First-principles data

DFT (PBEsol) predicts that Mg randomly substituted for Al in Al3Sc (Pm-3m) (concentration 4% on the aluminum sublattice, 2.9 per 100 sites overall) has a typical nearest-neighbor distance d(Mg–Mg) of 5.20 Å, a typical nearest-neighbor distance from Mg to Sc of 2.94 Å, a typical nearest-neighbor distance from Mg to Al of 2.89 Å, a typical nearest-neighbor distance d(Sc–Sc) of 4.04 Å, a typical nearest-neighbor distance from Sc to Al of 2.87 Å and a typical nearest-neighbor distance d(Al–Al) of 2.87 Å.